{"compound": "Sb2InP3", "space_group": "P-6m2, hexagonal", "system": "(11-20) surface plane, 4.6 Å thick film", "method": "r²SCAN+D3(BJ)", "remark": "doubtful", "density of electronic states g(E) within roughly 0.2 eV on either side of the Fermi level [states/eV per atom]": 0.449}